First-principles data

- LiK2BO3 (C2), Hg at the B position (HgB), substituted fraction x = 1/4: r2SCAN a-axis lattice constant 8.710 Å, unit cell dimension b 6.415 Å, c 7.595 Å, relative variation of the volume per atom 9.458 %